Simulation summary

adsorbate-free Pt (111) facet, surface Pt atom (bonded to 9 Pt, and to Ta of the adsorbate; 0.1 Å above the adsorbate-free surface's top heavy atom; one of 2 alike) beside the adsorbed product of the step TaCl5 → TaCl4* + Cl*, adsorbed at an areal density of 0.94/nm²
functional: PBEsol ΔSCF on r²SCAN+rVV10 geometries
remark: its lab check passed, but had no case like this; the program warned about the relaxation's electronic state; the product may have lower forms
Pt 4f7/2 binding energy (referenced to the Fermi level, calibrated to one measured line): 71.18 eV
ΔEB(Pt 4f7/2) relative to the substrate line: 0.12 eV